DFT results

At the harmonic transition-state theory on RPBE//rev-vdW-DF2 level, the reaction Ru(dmbd)(CO)3* → Ru(CH3C(CH)C(CH2)CH3)(CO)3* + H* on Ru(10-15) precovered with 1.2 dmbd per nm² (1.69 nm² cell, dmbd: 2,3-dimethylbutadiene) (remark: may be too fast, as any rise to the separated fragments isn't counted) shows a log10 of the reactive sticking coefficient at 300 °C, neglecting site blocking by the layer of -6.0.

At the harmonic transition-state theory on r²SCAN+rVV10//rev-vdW-DF2 level, Ir(CH₂CHCH₂)(CO)₃* dissociation into Ir(CH₂CHCH₂)(CO)₂* and CO* on Ir(111) with 5.6 preadsorbed NH per nm² (1.61 nm² of surface per periodic cell) (remark: the same calculation in rev-vdW-DF2 missed its lab check on clean surfaces' barriers; the layer has a lower arrangement that the search missed; the layer rearranges into a higher form than its reference, and a lower one may exist; the search may have missed a lower arrangement of the layer; may be too fast, as any rise to the separated fragments isn't counted) shows a log10 of the reactive sticking coefficient at 300 °C, neglecting site blocking by the layer of 0.0.

According to harmonic transition-state theory on optB88-vdW//rev-vdW-DF2, the reaction MoH2Cp2* → MoHCp2* + H* on Mo(321) precovered with 1.8 (Cp) per nm² (1.67 nm² of surface per periodic cell) (remark: the same calculation in rev-vdW-DF2 missed its lab check on clean surfaces' barriers; any barrier to entering the layer is left out; may be too fast, as any rise to the separated fragments isn't counted) has a log10 of the reactive sticking coefficient at 300 °C, neglecting site blocking by the layer of 0.0.

At the harmonic transition-state theory on RPBE//rev-vdW-DF2 level, the surface reaction Ta(CH₃)₃Cl₂_ad → Ta(CH₂)(CH₃)₂Cl₂_ad + H_ad on Al-terminated Al₃Ta(110) in the presence of 7.2 coadsorbed Cl per nm² (1.4 nm² of surface per periodic cell) (remark: the layer has a lower arrangement that the search missed; the surface itself rearranges; counts from the reactant's rearranged layer; may include a further rebuilding of the surface; a lower path may have been missed; may be too fast, as any rise to the separated fragments isn't counted) shows a log10 of the reactive sticking coefficient at 300 °C, neglecting site blocking by the layer of -24.9.

According to harmonic transition-state theory on optB88-vdW//rev-vdW-DF2, SiHCl₃* → SiHCl₂* + Cl* on NiSi₂(111), Si-terminated, 5.2 CH₂CHCH₂ nm⁻² precoverage (1.15 nm² of surface per periodic cell) (remark: the same calculation in rev-vdW-DF2 missed its lab check on clean surfaces' barriers; the layer has a lower arrangement that the search missed; the surface itself rearranges; the search may have missed a lower arrangement of the layer; the barrier may be too low, as DFT didn't follow the whole path) has a log10 of the reactive sticking coefficient at 300 °C, neglecting site blocking by the layer of -16.8.

At the harmonic transition-state theory on RPBE//rev-vdW-DF2 level, the cleavage of SiH₄* into SiH₃* and H* on the (111) face of rhodium predosed with 2.5 Me-amd per square nanometre (1.57 nm² cell, Me-amd: N,N'-dimethylacetamidinate) (remark: the path may rise further; only an estimate, as no saddle converged) shows a log10 of the reactive sticking coefficient at 300 °C, neglecting site blocking by the layer of -7.9.

At the harmonic transition-state theory on RPBE//rev-vdW-DF2 level, the reaction MoO2Br2* → MoOBr2* + O* on Si-terminated tetragonal MoSi2(112) precovered with 6.5 Br per nm² (1.24 nm² cell) (remark: the layer has a lower arrangement that the search missed; the saddle has no imaginary mode on a rigid slab; the surface itself rearranges; may be too fast, as any rise to the separated fragments isn't counted) shows a log10 of the reactive sticking coefficient at 300 °C, neglecting site blocking by the layer of -23.3.

At the harmonic transition-state theory on RPBE//rev-vdW-DF2 level, the reaction SiH3N(CH3)2* → N(CH3)2* + SiH3* on Si-terminated Mo3Si(110) precovered with 3.7 N(CH3)2 per nm² (1.35 nm² of surface per periodic cell) (remark: the layer rearranges into a higher form than its reference, and a lower one may exist; the search may have missed a lower arrangement of the layer; any barrier to entering the layer is left out; may be too fast, as any rise to the separated fragments isn't counted) shows a log10 of the reactive sticking coefficient at 300 °C, neglecting site blocking by the layer of -22.3.

At the harmonic transition-state theory on RPBE//rev-vdW-DF2 level, the reaction Si₂Cl₆* → SiCl₂SiCl₃* + Cl* on Co/Si-terminated CoSi(100) precovered with 6.8 Cl per nm² (1.17 nm² of surface per periodic cell) (remark: may be too fast, as any rise to the separated fragments isn't counted) shows a log10 of the reactive sticking coefficient at 300 °C, neglecting site blocking by the layer of -44.9.

According to harmonic transition-state theory on optB88-vdW//rev-vdW-DF2, SiH₂I₂* → SiH₂I* + I*, Ni/Si-terminated NiSi(111), 1.9 acac nm⁻² precoverage (1.54 nm² cell, acac: acetylacetonate) (remark: the same calculation in rev-vdW-DF2 missed its lab check on clean surfaces' barriers; any barrier to entering the layer is left out; no saddle was found on the path) has a log10 of the reactive sticking coefficient at 300 °C, neglecting site blocking by the layer of 0.0.

According to harmonic transition-state theory on r²SCAN+rVV10//rev-vdW-DF2, the TiSi₂(111) surface reaction Si₃H₈* → SiH₃SiHSiH₃* + H* (C54 structure, Si-terminated slab, 15.4 at./nm² of preadsorbed F) (1.36 nm² of surface per periodic cell) (remark: the same calculation in rev-vdW-DF2 missed its lab check on clean surfaces' barriers; the layer has a lower arrangement that the search missed; the surface itself rearranges; counts from the reactant's rearranged layer; the top may be too high, as its layer is in a higher form than the reactant's; may include a further rebuilding of the surface) has a log10 of the reactive sticking coefficient at 300 °C, neglecting site blocking by the layer of -24.7.

According to harmonic transition-state theory on RPBE//rev-vdW-DF2, acetylacetonate release AlH₂(acac)* → AlH₂* + acac* on platinum (111) (acac: acetylacetonate) (remark: the path may rise further; only an estimate, as no saddle converged; further bonds break past the saddle) has a log10 γ at 300 °C, γ = reaction probability per gas-surface collision of -19.1.

According to harmonic transition-state theory on optB88-vdW//rev-vdW-DF2, the dissociation of W(CH₃)₆* into W(CH₂)(CH₃)₅* and H* on the Si-terminated (112) surface of tetragonal WSi₂ precovered with 7.2 H atoms/nm² (1.24 nm² of surface per periodic cell) (remark: the same calculation in rev-vdW-DF2 missed its lab check on clean surfaces' barriers; any barrier to entering the layer is left out; only an estimate, as no saddle converged; may be too fast, as any rise to the separated fragments isn't counted) has a log10 of the reactive sticking coefficient at 300 °C, neglecting site blocking by the layer of -5.6.

At the harmonic transition-state theory on rev-vdW-DF2 level, the reaction Sc(MeCp)3* → Sc(MeCp)2* + (MeCp)* on Al/Sc-terminated Al3Sc(111) precovered with 3.4 C2H5 per nm² (2.03 nm² cell) (remark: this method missed its lab check on clean surfaces' barriers; the barrier may be too high, as the path starts above the reactants' lowest state; only an estimate, as no saddle converged; may be too fast, as any rise to the separated fragments isn't counted) shows a log10 of the reactive sticking coefficient at 300 °C, neglecting site blocking by the layer of -12.2.

At the harmonic transition-state theory on r²SCAN+rVV10//rev-vdW-DF2 level, the reaction Cu(hfac)(cod)* → Cu(cyclo[CH2CH2CHCHCH2CHCHCH])(hfac)* + H* on Al-terminated θ-CuAl2(001) precovered with 21.9 Cu per nm² (1.83 nm² cell, cod: 1,5-cyclooctadiene, hfac: hexafluoroacetylacetonate) (remark: the same calculation in rev-vdW-DF2 missed its lab check on clean surfaces' barriers; the barrier may be far too high, as the path may not begin at the reactant's lowest pose; counts from the reactant's rearranged layer; the top may be too high, as its layer is in a higher form than the reactant's; the layer is metastable; may be too fast, as any rise to the separated fragments isn't counted) shows a log10 γ at 300 °C, γ = reaction probability per gas-surface collision of 0.0.

According to harmonic transition-state theory on optB88-vdW//rev-vdW-DF2, the reaction Si₃H₈* → SiH₃SiHSiH₃* + H* on Ni-terminated δ-Ni₂Si(100) (axes b < a < c) precovered with 5.7 CO per nm² (1.05 nm² of surface per periodic cell) (remark: the same calculation in rev-vdW-DF2 missed its lab check on clean surfaces' barriers) has a log10 of the reactive sticking coefficient at 300 °C, neglecting site blocking by the layer of 0.0.

According to harmonic transition-state theory on optB88-vdW//rev-vdW-DF2, the surface reaction Rh(CH₂CHCH₂)(CO)₂* → Rh(CO)₂* + CH₂CHCH₂* on the (011) face of MnP-type RhSi (lattice axes ordered b < a < c) with Si termination and 12.6 preadsorbed Si per nm² (1.58 nm² of surface per periodic cell) (remark: the same calculation in rev-vdW-DF2 missed its lab check on clean surfaces' barriers; the search may have missed a lower arrangement of the layer; may be too fast, as any rise to the separated fragments isn't counted) has a log10 γ at 300 °C, γ = reaction probability per gas-surface collision of 0.0.

At the harmonic transition-state theory on optB88-vdW//rev-vdW-DF2 level, the reaction NiCp(NO)* → Ni(Cp)* + NO* on Al/Ni-terminated NiAl(110) precovered with 10.7 H per nm² (0.94 nm² of surface per periodic cell) (remark: the same calculation in rev-vdW-DF2 missed its lab check on clean surfaces' barriers; the barrier may be too high, as the path starts above the reactants' lowest state; the layer rearranges into a higher form than its reference, and a lower one may exist; may be too fast, as any rise to the separated fragments isn't counted) shows a log10 of the reactive sticking coefficient at 300 °C, neglecting site blocking by the layer of 0.0.

According to harmonic transition-state theory on RPBE//rev-vdW-DF2, the reaction H2* → 2 H* on Si-terminated PtSi(011) (axes b < a < c) precovered with 12.7 Pt per nm² (1.58 nm² cell) (remark: the layer has a lower arrangement that the search missed; the surface itself rearranges; counts from the reactant's rearranged layer; the layer is metastable) has a log10 γ at 300 °C, γ = reaction probability per gas-surface collision of -2.7.

According to harmonic transition-state theory on rev-vdW-DF2, the surface reaction NbI₅_ad → NbI₄_ad + I_ad on Si-terminated NbSi₂(101̄2) in the presence of 9.8 coadsorbed H per nm² (1.53 nm² of surface per periodic cell) (remark: this method missed its lab check on clean surfaces' barriers; the surface itself rearranges; the layer rearranges into a higher form than its reference, and a lower one may exist; any barrier to entering the layer is left out; may be too fast, as any rise to the separated fragments isn't counted) has a log10 of the reactive sticking coefficient at 300 °C, neglecting site blocking by the layer of 0.0.

At the harmonic transition-state theory on r²SCAN+rVV10//rev-vdW-DF2 level, the reaction Ru(EtCp)2* → Ru(cyclo[C(CHCH3)CHCHCHCH])(EtCp)* + H* on Al-terminated RuAl(100) precovered with 2.5 CH3 per nm² (1.61 nm² of surface per periodic cell) (remark: the same calculation in rev-vdW-DF2 missed its lab check on clean surfaces' barriers; any barrier to entering the layer is left out; may be too fast, as any rise to the separated fragments isn't counted) shows a log10 of the reactive sticking coefficient at 300 °C, neglecting site blocking by the layer of -6.1.